Computed values

According to r2SCANh, Li4TaBiV2O12 [R3] (+1.6% biaxial strain in the (0001) plane) (remark: doubtful: it includes the strain energy of another functional's geometry) has a ΔE vs. the undeformed cell of 4.775 meV/atom.